First-principles data

[optB88-vdW on rev-vdW-DF2 geometries] clean Cu(111) single-crystal surface, ordered monolayer of the sulfonic acid C18H38O3S (R-SO3H → RSO3* + ½ H2, R = octadecyl), 3.64 molecules per nm², 1 per cell (remark: not checked against measurements): reaction energy per molecule relative to the uncoated surface and gas-phase molecules (negative = favorable) = -3.10 eV